- hydroxylated monoclinic HfO2(-111), with 2.3 terminal OH and 2.3 bridging OH per nm², intact adsorbed CO, coverage 0.76 per nm²: r2SCAN on r2SCAN+rVV10 geometries vacuum-level shift upon adsorption (vs. the adsorbate-free surface) -0.29 eV
- non-crystalline Al2O3 carrying 7.2 fluorine atoms per nm² of surface, intact adsorbed MoF6, 0.90 nm⁻² coverage: r2SCAN on r2SCAN+rVV10 geometries (remark: one small patch, and a learned potential made the glass; the surface is metastable, as it has a lower form; at best metastable, as a reacted form is lower) vacuum-level shift upon adsorption (vs. the adsorbate-free surface) -0.88 eV
- Si(100)-(2×1) with the dangling bond of every dimer atom saturated by one Cl, reacted CF2 (inserted into a surface Si-Si bond), 0.85 nm⁻² coverage: r2SCAN on r2SCAN+rVV10 geometries (remark: other products may be lower) vacuum-level shift upon adsorption (vs. the adsorbate-free surface) 0.14 eV
- amorphous SiO2 with 4.1 OH per nm², intact adsorbed GaMe3, coverage 0.69 per nm²: r2SCAN on r2SCAN+rVV10 geometries (remark: one small patch, and a learned potential made the glass; the surface is metastable, as it has a lower form) vacuum-level shift upon adsorption (vs. the adsorbate-free surface) -0.15 eV
- 4H-SiC(0001) surface with one OH bonded to each topmost Si atom, adsorbed product of the step O-H* + MoO2Cl2 → O-MoO2Cl* + HCl, 1.02 nm⁻² coverage: r2SCAN on r2SCAN+rVV10 geometries (remark: an idealized termination; the product may have lower forms) vacuum-level shift upon adsorption (vs. the adsorbate-free surface) 1.11 eV
- bare hexagonal La2O3(0001), adsorbed product of the step Hf(NMe2)4 → Hf(NMe2)3* + NMe2*, coverage 0.83 per nm²: r2SCAN on r2SCAN+rVV10 geometries (remark: the product may have lower forms) vacuum-level shift upon adsorption (vs. the adsorbate-free surface) 0.27 eV
- hydroxylated m-ZrO2(-111) at a bridging OH coverage of 4.5 nm⁻², reacted EtSH (split into C2H5S (on Zr) and H (on O)), 0.75 nm⁻² coverage: r2SCAN on r2SCAN+rVV10 geometries (remark: other products may be lower) vacuum-level shift upon adsorption (vs. the adsorbate-free surface) 0.07 eV
- bare AlN(10-10) surface, reacted HCl (split into Cl (on Al) and H (on N)), 1.08 nm⁻² coverage: r2SCAN on r2SCAN+rVV10 geometries (remark: other products may be lower) vacuum-level shift upon adsorption (vs. the adsorbate-free surface) 0.58 eV